DFT results

hydroxylated α-cristobalite SiO2(101) (single silanols, 4.9 OH/nm²), reaction O-H* + O-AlMe(OiPr)* → (O)2Al(OiPr)* + CH4 (later ligand exchange; following O-H* + AlMe2(OiPr) → O-AlMe(OiPr)* + CH4; the grafted Al is bonded to one O and one OH of the surface), 1.63 nm² cell; transition-state theory on rev-vdW-DF2//r2SCAN+rVV10 (remark: r2SCAN+rVV10 missed its lab check on barriers); log10 of the barrier-crossing rate constant (k in s⁻¹) at 100 °C: 2.8; log10 of the barrier-crossing rate constant (k in s⁻¹) at 200 °C: 4.9; log10 of the barrier-crossing rate constant (k in s⁻¹) at 300 °C: 6.2; log10 of the barrier-crossing rate constant (k in s⁻¹) at 400 °C: 7.2